SnSiO₄ (Cmmm, orthorhombic), under biaxial strain of -0.75% in the (010) plane by MACE-MPA-0 (machine-learned potential) -> energy relative to the unstrained cell 2.518 meV/atom, mean in-plane stress, positive in tension -5.354 GPa
Mg₄Se₃Te (Cm, monoclinic), under biaxial strain of +1.5% in the (001) plane by PET-MAD-S 1.6 (machine-learned potential) -> energy relative to the unstrained cell 2.347 meV/atom, mean in-plane stress, positive in tension 0.886 GPa